Simulation summary

When Zr4CN (No. 13) is calculated with GGA-PBE, the formation enthalpy is -0.9 eV/atom. We ran revPBE on Cu2S (copper(I) sulfide) (No. 224) (remark: doubtful) and found that its Voigt–Reuss–Hill shear modulus is 3.89 GPa, its E_VRH is 11.44 GPa, its C11 is 69.32 GPa, its C12 is 62.73 GPa, its C44 is 4.35 GPa and its polycrystalline Poisson's ratio ν (Hill average) is 0.471.